Crystal & Symmetry & System & Functional & Result \\
\hline
tetragonal Pd3 Se1 Ta5 & P4/nmm & - & r2SCAN, with independent particles & optical constant k of the film at 248 nm 2.55; optical constant n of the film at a wavelength of 248 nm 2.40 \\
(023) orthorhombic Mn1 O5 Ti2 surface & Cmcm & - & r2SCAN+U & surface energy γ 0.79 J/m2 \\
tetragonal Al2 Ga1 & P4/nmm & - & r2SCAN+rVV10, from the optical spectrum & Drude plasma frequency 11.73 eV \\
tetragonal Au2 Sn1 U1 & I4/mmm & - & DFT (r2SCAN) & site magnetic moment (max.) 2.48 Bohr magnetons; magnetic polarization J 0.00 T; absolute spin polarisation at the Fermi level 0.00 %; energy advantage of parallel spin alignment over the best alternative arrangement -42 meV per magnetic atom \\
tetragonal B1 Cu1 Te2 & I$\bar{4}$2d & - & hybrid DFT (HSE06) & theoretical energy gap 1.81 eV \\
triclinic Li1 Mo1 O2 & P$\bar{1}$ & temperature: 300 & DFT (r2SCAN) & max. principal κ$_L$ (300 K, BTE, r2SCAN) 11.99 W/(m K); average lattice thermal conductivity κ$_L$ at 300 K without isotope scattering (Boltzmann transport equation, r2SCAN) 8.76 W/(m K); 4-phonon to total scattering rate ratio for heat-carrying modes (phonon BTE, r2SCAN, 300 K) 12.9 %; phonon mean-free-path at a normalised accumulated thermal conductivity of 0.5 at 300 K (Peierls–Boltzmann equation, r²SCAN) 30.4 nm; κ$_{lat}$ along the a axis at 300 K from the phonon Boltzmann equation in r2SCAN 11.99 W/(m K); BTE-calculated b-direction phonon thermal conductivity κ$_{ph}$ at 300 K in r2SCAN 10.35 W/(m K) \\
rhombohedral As1 Sn4 & R$\bar{3}$m & - & optB86b-vdW & total magnetic moment per atom 0.00 μB/atom \\
hexagonal C2 Nb3 Se1 & P6$_3$/mmc & - & DFT-PBEsol & compression modulus 242 GPa \\